Computed values

| Compound | System | Theory | Remark | Adsorption energy before reaction (negative if bound) [eV] | Reaction energy (from the separated reactants to the separated products) [eV] | Reaction energy (from the separated reactants to the adsorbed products, before desorption) [eV] | Desorption energy of the gaseous product [eV] |
|---|---|---|---|---|---|---|---|
| H/Si(110) at a coverage of one H on each first-layer Si | reaction Si-H* + AlMe3 → Si-AlMe2* + CH4 (ligand exchange on a hydrogen-ended surface), simulation cell of area 1.25 nm² | RPBE//r2SCAN+rVV10 | not checked against measurements | 0.22 | -0.28 | -0.16 | -0.12 |